DFT results

m-ZrO$_{2}$, Zr-site Si adjacent to Zr-site Y, charge 0, spin 1/2, about C1 symmetry, nucleus: Y with 7 O at 2.14 to 2.39 Å, part of the defect, 4.01 Å from the atom with the most spin / r2SCAN on HSE06 geometries (remark: a lower, rearranged state exists) / net unpaired spin inside the atomic Voronoi polyhedron 0.000 electrons
ligand-exchange intermediate for Ta(CH$_{3}$O)$_{5}$(g) + Al(CH$_{3}$)$_{3}$(g) → Ta(CH$_{3}$O)$_{4}$(CH$_{3}$)(g) + Al(CH$_{3}$O)(CH$_{3}$)$_{2}$(g), total spin 0, having both the existing and the new bonds / ωB97X-D3(BJ) / Al–O distance (bond formed in the reaction) 1.83 Å / bond order (Mayer) of the Al–O bond formed on going from reactants to products 0.61
α-cristobalite SiO$_{2}$(101) bearing 4.9 Si–H bonds per nm², one impact of a neutral 25 eV Ar atom, projectile launched perpendicular to the surface, aimed to miss hydrogen at height 0.8 Å by 0.66 Å and silicon at depth 0.5 Å by 1.16 Å, 0 K substrate, negative depths lie above the highest host atom / r2SCAN molecular dynamics (remark: one trajectory, not a mean) / depth of the incident particle at 41.8 fs 0.03 Å / depth of the incident particle at 42.9 fs 0.08 Å / depth of the incident particle at 94.3 fs -0.11 Å / depth of the incident particle at 115.3 fs -0.53 Å / depth of the incident particle at 136.3 fs -0.98 Å / depth of the incident particle at 178.3 fs -1.94 Å
*CH$_{2}$C(O)CHC(O)O → *CH$_{2}$C(O)CHCO + *O over Rh(100) / harmonic transition-state theory on rev-vdW-DF2 (remark: this method missed its lab check on barriers) / base-10 logarithm of the forward reaction rate constant in s⁻¹ at 200 °C 0.9 / base-10 logarithm of the forward reaction rate constant in s⁻¹ at 300 °C 3.1 / base-10 logarithm of the forward reaction rate constant in s⁻¹ at 400 °C 4.6 / log10 of the site-normalized backward rate constant in s⁻¹ at unit coverages, 300 °C 1.0